Simulation summary

Pb substituting for Ir in L10 VIr [P4/mmm] (1 in 16) was studied in optB88-vdW (remark: doubtful: it includes the strain energy of another functional's geometry), where its ΔE_sub equals 2.76 eV.
A Ga-on-Fe substitution in Heusler FeCo2Ge [Fm-3m, No. 225] (1 in 8) was studied in GGA-PBEsol, where its ΔE_sub equals -0.22 eV.